Computed values

We ran DFT-r2SCAN on a (101)-oriented surface of HgMg2 (P4/nmm, No. 129) and found that its surface energy per unit area is 0.67 J m-2.
We ran Boltzmann equation in r2SCAN on AlGaRb2Sn4 (P21, No. 4) and found that its wave-like tunneling fraction of the lattice thermal conductivity at 300 K from the Boltzmann transport equation with r2SCAN is 14.34 %, its anisotropy factor κ_lat(max)/κ_lat(min) at T = 300 K from the BTE with the r2SCAN meta-GGA is 1.42, its lowest directional κL at 300 K (r2SCAN, phonon BTE) is 0.71 W/(m K), its mean fractional phonon linewidth at T = 300 K from r²SCAN Boltzmann transport calculations is 2.97 % and its BTE-calculated mean phonon thermal conductivity κph at 300 K using the r²SCAN functional is 0.90 W/(m K).
We ran DFT-r2SCAN on BaLa4Si3O13 (P63) and found that its density is 5.38 g/cc, its energy above the convex hull of competing phases is -23 meV per atom and its cohesive energy per atom is 6.81 eV per atom.
We ran phonons alone in PBEsol, with the spins held in order, at 300 K on VMn2Co3Ge2Si (Amm2) (remark: relaxed again to an a axis 7% shorter than its try's) and found that its intrinsic (phonon-limited) resistivity ρ at 300 K is 135.38 μΩ-cm and its phonon-limited electron mean free path at 300 K is 4.1 nm.
When the (010) surface of Ga6O3N4 (Imm2) is calculated with DFT-r2SCAN, the ionization potential is 7.20 eV.
We ran DFT-r2SCAN on Mn3NiP12Th (R-3, No. 148) and found that its modulus of elasticity in shear is 121 GPa and its modulus of elasticity is 287 GPa.
We ran G0W0 from r2SCAN, before the exciton on BLiO2 (Cmc21, No. 36) and found that its calculated Eg (G0W0, no excitonic correction) is 8.76 eV.
When Ag2SiTe4Zn (I-4, No. 82) is calculated with DFT-HSE06, the calculated band gap is 1.56 eV.
We ran phonons alone in r2SCAN, at 300 K on AlB4Ho (P6/mmm, No. 191) and found that its electron MFP at 300 K from r²SCAN is 10.6 nm.
We ran DFT-r2SCAN on the (40-1) surface of NbAs2 (C2/m) and found that its surface energy per unit area is 1.36 J m-2.
When Sb3Se2Te7Y (C2221, No. 20) is calculated with DFT-r2SCAN, the modulus of elasticity in shear is 14 GPa and the modulus of elasticity is 35 GPa.
When OI-HfO2 (temperature: 300) is calculated with Boltzmann equation in r2SCAN, the BTE-calculated mean phonon thermal conductivity κph at 300 K using the r²SCAN functional is 14.60 W/(m K), the r2SCAN phonon thermal conductivity κph in the direction of poorest heat conduction at 300 K is 13.3 W/(m K), the anisotropy factor κ_lat(max)/κ_lat(min) at T = 300 K from the BTE with the r2SCAN meta-GGA is 1.17, the mean fractional phonon linewidth at T = 300 K from r²SCAN Boltzmann transport calculations is 1.40 % and the wave-like tunneling fraction of the lattice thermal conductivity at 300 K from the Boltzmann transport equation with r2SCAN is 3.56 %. Experimentally, HfO2 (phase not stated) has a thermal conductivity of 1.1 W/(m K) (298 K).
When NbNi2Zn (Fm-3m, No. 225) is calculated with DFT-r2SCAN, the heat of formation is -0.23 eV per atom.
When AsBiCs2O6Sr2 (P21, No. 4) is calculated with DFT-r2SCAN, the modulus of elasticity in shear is 11 GPa and the modulus of elasticity is 29 GPa.
We ran vdW-DF3-opt2 on NbSe5 (Cmcm, No. 63) and found that its V/N is 24.5 Å³ per atom.
We ran HSE06+D3 on ClGaSe (P-3m1, No. 164) and found that its heat of formation is -0.98 eV per atom.